Calculations on Ga6SnIO13F3 (space group Cm) with optB86b-vdW yield an energy of formation of -1.7 eV per atom.

With r²SCANh, we obtain for Ti₁₅Sn₄WO₄₀ (space group P1) an energy of formation of -3.0 eV per atom.

With r²SCAN+rVV10, we obtain for Y₅Bi₄Se (space group I4/m) an energy of formation of -1.3 eV per atom.

With r2SCAN, we obtain for TaN (space group I4₁md) an energy of formation of -1.3 eV per atom. As measured, TaN (hexagonal) has a formation enthalpy of -251 kJ/mol, or -1.3 eV/atom (298 K).